With r²SCAN, we obtain for an O atom (bonded to 1 Ga and 2 Zn; to 1 In, 1 Ga and 2 Zn without the defect; 3.34 Å from the defect) at an O vacancy holding one H (charge +1; as H on metal; the missing O was bonded to 2 Ga and 1 Zn; nearest metals Zn at 2.2 Å, Ga at 2.2 Å, Ga at 2.4 Å, Zn at 2.8 Å and Ga at 3.2 Å) in amorphous InGaZnO4 (remark: not checked against measurements; a learned potential made the glass; without the cell's charged background, about 0.2 eV higher per unit of positive charge; with the core hole its sign may differ) an initial-state contribution to the O 1s binding energy shift from the average over O atoms in the defect-free film of 0.04 eV and a defect-induced initial-state shift in the O 1s binding energy of the same atom of -0.30 eV.